Computed values

[DFT (r2SCAN)] tantalum niobium germanide (TaNb₂Ge₆) (C222), (001) face, 13.5 Å film: average nearest-neighbor distance ⟨dNN⟩ = 2.618 Å, film thickness t from the outermost nuclear positions = 11.61 Å, shortest interatomic contact = 2.565 Å
[hybrid DFT (HSE06)] In₇GaGeP₇ (P1), close pair (remark: doubtful: it includes the strain energy of another functional's geometry): pair interaction energy E_int (negative values indicate attraction) = -0.513 eV
[hybrid DFT (HSE06)] intermetallic MgIrCuAl (F4̄3m), nickel-on-iridium substitution, 1 in 8 (remark: doubtful): density of electronic states g(E) within roughly 0.4 eV on either side of the Fermi level = 0.292 states/eV per atom
[DFT (LDA)] niobium(II) oxide (NbO) (Pm3̄m), chlorine-on-oxygen substitution, 1 in 12: density of electronic states g(E) within roughly 0.4 eV on either side of the Fermi level = 0.470 states/eV per atom
[rVV10] hexagonal mercury monoxide, lead-on-mercury substitution, 1 in 12: substitutional energy = -1.4 eV
[DFT (r2SCAN)] intermetallic Mg₂Rh₂Al (P4/mbm), (100) face, 6.3 Å film: calculated energy band gap = 0.0 eV
[hybrid DFT (HSE06)] BaGeP2 (I-42d), (110) surface, 15.2 Å film: E_vac − E_CBM = 2.7 eV
[PBEsol+D3] Cs2CeI6 (Fm-3m), (111) surface, 13.6 Å film (remark: doubtful: it includes the strain energy of another functional's geometry): γ_surf = 0.2 J/m²
[HISS] Si2Se, S substituting for Se in a sheet, 1 in 16: calculated maximum gap around the Fermi energy = 1.035 eV, calculated E_gap (HOMO-LUMO) = 1.035 eV
[DFT (r2SCAN)] indium gallium arsenide (InGaAs₂) (Cmmm): E_f = -0.3 eV per atom
[SevenNet-l3i5 (machine-learned potential)] Li₂GeZrSe₄ (P2/m), chlorine-on-selenium substitution (next to 1 Ge, 3 Li and 2 Zr), 1 in 16: substitutional energy = -0.5 eV
[hybrid DFT (HSE06)] Ir₄As₄TeSe₃ (R3): optical transition energy (median) = 4.918 eV, formation energy referenced to the P213 phases of IrAsTe and IrAsSe = 22.45 meV atom⁻¹
[hybrid DFT (HSE06)] intermetallic Ba₃Ca (P4/mmm) (remark: doubtful: it includes the strain energy of another functional's geometry): E_f = 0.0 eV per atom
[DFT (r2SCAN)] strontium lanthanum aluminum germanide (SrLa₂Al₂Ge₄) (Cm): E_f = -0.7 eV per atom
[r²SCAN-L] Sc₄SbTe₃ (I4/mmm) (remark: doubtful: it includes the strain energy of another functional's geometry): E_f = -1.2 eV per atom
[optB88-vdW] intermetallic TaMoCuAl₈ (Cm), neutral molybdenum-on-aluminum antisite defect (next to 7 Al, 3 Cu and 2 Mo), 33-atom cell: density of electronic states g(E) within roughly 0.4 eV on either side of the Fermi level = 0.354 states/eV per atom